Computed values

When the Ir-Al compound IrAl3 (space group P63/mmc) is calculated with r2SCAN + SOC (remark: The undoped crystal's own electrons and holes change the coefficient by 10 μV/K or more up to 10²¹ per cm³ at 300 K, up to 10²¹ at 600 K and up to 10²¹ at 900 K, and the second set's often at heavier doping and lower temperature too. Those values, of which some even have their sign reversed, hang on the overlap, and on giving electrons and holes the same relaxation time. HSE06 gives these bands no gap), the intrinsic conductivity normalised by the relaxation time τ at 300 K is 220 ×10¹⁸ per Ω m s, the intrinsic conductivity normalised by the relaxation time τ at 600 K is 220 ×10¹⁸ per Ω m s and the intrinsic conductivity normalised by the relaxation time τ at 900 K is 220 ×10¹⁸ per Ω m s.

When SrAg2TiS4 (strontium silver titanium sulfide) (space group I222) is calculated with DFT-r2SCAN, the maximum TSM electromechanical coupling k² is 2.8 %, the largest thin-film piezoelectric coefficient e31,f is 0.29 C m⁻² and the max. energy harvesting FoM is 0.59 GPa.

We ran HSE06 + SOC on n-type conduction in zinc hexafluorostannate (space group R-3) and found that its Seebeck coefficient S at T = 600 K and doping concentration 1e+18 cm⁻³ is -504 μV K⁻¹, its Seebeck coefficient S at T = 600 K and doping concentration 1e+19 cm⁻³ is -308 μV K⁻¹ and its Seebeck coefficient S at T = 600 K and doping concentration 1e+20 cm⁻³ is -131 μV K⁻¹.

When Janus SnSeS (space group P3m1) (at 300 K) is calculated with r2SCAN+rVV10, the 50% quantile of the κL-weighted phonon frequency distribution is 45 cm⁻¹ and the 90% quantile of the κL-weighted phonon frequency distribution is 106 cm⁻¹.

We ran DFT-r2SCAN on K2OsO2Cl4 (space group I4/mmm) (remark: has imaginary modes) and found that its largest imaginary phonon frequency is -37 cm⁻¹ and its ω_max is 958 cm⁻¹.

When hole transport in Sc6WO12 (scandium tungsten oxide) (space group R-3) is calculated with r2SCAN + SOC, the Seebeck coefficient S at T = 600 K and doping concentration 1e+18 cm⁻³ is 784 μV K⁻¹, the Seebeck coefficient S at T = 600 K and doping concentration 1e+19 cm⁻³ is 586 μV K⁻¹, the Seebeck coefficient S at T = 600 K and doping concentration 1e+20 cm⁻³ is 389 μV K⁻¹ and the Seebeck coefficient S at T = 600 K and doping concentration 1e+21 cm⁻³ is 200 μV K⁻¹.

We ran DFT-HSE06 on In7Te10 (indium telluride) (space group R32) and found that its intrinsic charge-carrier density (ni, 900 K) is 6.9e+15 cm^-3.

When RbLa2NbO6 (rubidium lanthanum niobium oxide) (space group C2/m) (absolute temperature 600 K) is calculated with DFT-r2SCAN, the median heat-carrier MFP is 16 nm, the median speed of heat-carrying phonons is 2.6 km s⁻¹ and the median τ of heat-carrying phonons is 5.3 ps.

We ran r2SCAN+rVV10 on C6H4Cu2N2S2 (space group Ama2) (remark: without LO-TO splitting) and found that its highest optical phonon frequency at Γ is 3214 cm⁻¹.

We ran DFT-r2SCAN on K2Be2Si6O15 (space group Cmc21) and found that its static dielectric constant ε0 is 5.2.

We ran HSE06 + SOC on palladium(II) bromide (space group C2/c) and found that its intrinsic conductivity normalised by the relaxation time τ at 900 K is 0.00010 ×10¹⁸ per Ω m s.

When hole transport in MgAl2Se4 (magnesium aluminum selenide) (space group I-4) is calculated with r2SCAN + SOC, the Seebeck coefficient S at T = 300 K and doping concentration 1e+18 cm⁻³ is 664 μV K⁻¹, the Seebeck coefficient S at T = 300 K and doping concentration 1e+19 cm⁻³ is 467 μV K⁻¹, the Seebeck coefficient S at T = 300 K and doping concentration 1e+20 cm⁻³ is 277 μV K⁻¹ and the Seebeck coefficient S at T = 300 K and doping concentration 1e+21 cm⁻³ is 125 μV K⁻¹.